rhombohedral HgZnSSe (space group R3m, no. 160) / PET-OMAD-S (machine-learned potential) / elastic stiffness coefficient c$_{44}$ 19.55 GPa / Poisson's ratio (Voigt–Reuss–Hill average) 0.341 / longitudinal wave speed c$_{L}$ in a polycrystal 3.612 km s⁻¹ / transverse elastic wave velocity in the polycrystal 1.776 km s⁻¹ / Debye temperature from elastic wave velocities 206.7 K
tetragonal CaNi$_{2}$Si$_{2}$ (space group I4/mmm, no. 139) / PET-OMAD-S (machine-learned potential) / elastic stiffness coefficient c$_{44}$ 68.96 GPa / Poisson's ratio (Voigt–Reuss–Hill average) 0.294 / longitudinal wave speed c$_{L}$ in a polycrystal 6.091 km s⁻¹ / transverse elastic wave velocity in the polycrystal 3.290 km s⁻¹ / Debye temperature from elastic wave velocities 444.4 K
hexagonal La$_{2}$O$_{2}$S, at 16 GPa / PET-OMAD-S (machine-learned potential) / elastic stiffness coefficient c$_{44}$ 64.16 GPa / Poisson's ratio (Voigt–Reuss–Hill average) 0.322 / longitudinal wave speed c$_{L}$ in a polycrystal 5.673 km s⁻¹ / transverse elastic wave velocity in the polycrystal 2.905 km s⁻¹ / Debye temperature from elastic wave velocities 376.6 K
Al3P2As (space group I-4m2) / GFN1-xTB (tight binding) / elastic stiffness coefficient c$_{44}$ 45.47 GPa / Poisson's ratio (Voigt–Reuss–Hill average) 0.284 / Vickers hardness (empirical model) 5.256 GPa / longitudinal wave speed c$_{L}$ in a polycrystal 6.414 km s⁻¹ / transverse elastic wave velocity in the polycrystal 3.521 km s⁻¹ / Debye temperature from elastic wave velocities 420.4 K
trigonal HgCdS$_{2}$ (space group P3m1, no. 156) / DFT (PBEsol) / elastic stiffness coefficient c$_{44}$ 13.73 GPa / Poisson's ratio (Voigt–Reuss–Hill average) 0.377 / longitudinal wave speed c$_{L}$ in a polycrystal 3.635 km s⁻¹ / transverse elastic wave velocity in the polycrystal 1.616 km s⁻¹ / Debye temperature from elastic wave velocities 185.3 K
tetragonal Pt$_{2}$CuAl (space group P4/mmm, no. 123) / PET-OMAD-S (machine-learned potential) / elastic stiffness coefficient c$_{44}$ 96.05 GPa / Poisson's ratio (Voigt–Reuss–Hill average) 0.313 / longitudinal wave speed c$_{L}$ in a polycrystal 4.610 km s⁻¹ / transverse elastic wave velocity in the polycrystal 2.405 km s⁻¹ / Debye temperature from elastic wave velocities 335.6 K
rock-salt CsF (space group Fm-3m), at 3 GPa / DFT (PBE) / elastic stiffness coefficient c$_{44}$ 6.59 GPa / Poisson's ratio (Voigt–Reuss–Hill average) 0.353 / longitudinal wave speed c$_{L}$ in a polycrystal 3.204 km s⁻¹ / transverse elastic wave velocity in the polycrystal 1.526 km s⁻¹ / Debye temperature from elastic wave velocities 173.5 K; vs experiment: CsF (Fm-3m) at ambient pressure: Debye temperature 245 K (from measurements near half the Debye temperature); CsF (NaCl structure, Fm-3m) at ambient pressure: Poisson's ratio 0.323 (polycrystal, 298 K, Voigt-Reuss-Hill average of single-crystal constants, from single-crystal elastic constants); CsF (rocksalt, Fm-3m) at ambient pressure: C44 7.58 GPa
rhombohedral ScRh (space group R$\bar{3}$m, no. 166) / DFT (PBEsol) / elastic stiffness coefficient c$_{44}$ 61.21 GPa / Poisson's ratio (Voigt–Reuss–Hill average) 0.323 / longitudinal wave speed c$_{L}$ in a polycrystal 5.588 km s⁻¹ / transverse elastic wave velocity in the polycrystal 2.855 km s⁻¹ / Debye temperature from elastic wave velocities 376.4 K; vs experiment: ScRh (CsCl type, Pm-3m): Debye temperature 409 K (calorimetric, extrapolated to 0 K)
calcite-type ZnCO$_{3}$, at 10 GPa / PET-OMAD-S (machine-learned potential) / elastic stiffness coefficient c$_{44}$ 58.04 GPa / Poisson's ratio (Voigt–Reuss–Hill average) 0.331 / longitudinal wave speed c$_{L}$ in a polycrystal 7.491 km s⁻¹ / transverse elastic wave velocity in the polycrystal 3.763 km s⁻¹ / Debye temperature from elastic wave velocities 610.6 K
zinc-blende SiGe / DFT (PBEsol) / elastic stiffness coefficient c$_{44}$ 69.69 GPa / Poisson's ratio (Voigt–Reuss–Hill average) 0.214 / Vickers hardness (empirical model) 8.658 GPa / longitudinal wave speed c$_{L}$ in a polycrystal 6.325 km s⁻¹ / transverse elastic wave velocity in the polycrystal 3.815 km s⁻¹ / Debye temperature from elastic wave velocities 453.6 K
tetragonal MgHg$_{2}$S$_{3}$ (space group I$\bar{4}$m2, no. 119) / PET-OMAD-S (machine-learned potential) / elastic stiffness coefficient c$_{44}$ 23.75 GPa / Poisson's ratio (Voigt–Reuss–Hill average) 0.376 / longitudinal wave speed c$_{L}$ in a polycrystal 3.621 km s⁻¹ / transverse elastic wave velocity in the polycrystal 1.616 km s⁻¹ / Debye temperature from elastic wave velocities 187.4 K
L21 ScCu$_{2}$Al / DFT-LDA / elastic stiffness coefficient c$_{44}$ 79.81 GPa / Poisson's ratio (Voigt–Reuss–Hill average) 0.307 / longitudinal wave speed c$_{L}$ in a polycrystal 5.919 km s⁻¹ / transverse elastic wave velocity in the polycrystal 3.122 km s⁻¹ / Debye temperature from elastic wave velocities 432.9 K